First-principles data

With PBEsol, we obtain for Sb substituting for Pb (next to 3 S and 3 Se) in Pb3S2Se [P-3m1] (16.7% Sb) a lattice constant a of 4.264 Å, a lattice constant c of 9.952 Å, a mean distance from the doped site to its 6 nearest neighbours of 2.861 Å and a change in volume per atom of -1.710 %.
With r2SCAN, we obtain for antimony on the tin site (next to 2 Ge and 2 Si) in ordered Si$_{0.5}$Ge$_{0.1}$Sn$_{0.4}$ [Cm] (25% Sb) a lattice constant a of 21.48 Å, a lattice constant b of 4.301 Å, a lattice constant c of 5.789 Å, a mean distance from the doped site to its 4 nearest neighbours of 2.660 Å and a change in volume per atom of 0.606 %.
Calculations on Ge substituting for Bi in rhombohedral BiAlO3 [R3c] (1 in 8) with PBEsol yield a lattice constant a of 5.347 Å, a lattice constant c of 13.27 Å, a mean distance from the doped site to its 6 nearest neighbours of 2.221 Å and a change in volume per atom of -0.418 %.
With PBEsol, we obtain for a (001) film of CuAuSn (about 13 Å thick) a lattice constant a of 4.083 Å, a mean distance to the nearest neighbour of 2.714 Å and a height between the outermost atoms of 10.46 Å.